[r²SCAN+rVV10] hydroxylated α-quartz SiO₂(0001) (9.7 geminal silanols/nm²), etch step (*O)SiCl3 + HF(g) → *OH + SiCl3F(g) (HF breaking the last Si-O back bond; once the site has reacted with 1 HCl), periodic slab with a lateral area of 1.44 nm²: highest occupied level of the slab relative to the vacuum level before reaction = -8.04 eV, position of the slab's lowest empty level prior to reaction, with the vacuum level set to zero = -1.72 eV, change in surface-normal dipole per cell at the TS vs. the pre-reaction surface (outward positive) = -0.18 e Å
[HSE06//r²SCAN+rVV10] initially clean Si(100)-p(2×2) with buckled dimers after adsorption of 6.8 F atoms per nm², lateral cell area of 1.18 nm² (remark: r2SCAN+rVV10 missed its lab check on level shifts): highest occupied energy level of the slab with respect to vacuum = -7.08 eV, conduction band minimum of the slab relative to vacuum = -5.41 eV